First-principles data

r2SCAN+rVV10 gives NbSeCl (R3m) an in-plane (ab) electron effective mass of 0.84 mₑ and an effective electron mass in the c direction of 0.68 mₑ.

r²SCAN gives Zn3Au4Ca2Ge (No. 115) a reflectance at a wavelength of 450 nm of 72 %, a reflectance at a wavelength of 550 nm of 74 %, a reflectance at a wavelength of 633 nm of 74 % and a reflectance at a wavelength of 650 nm of 73 %.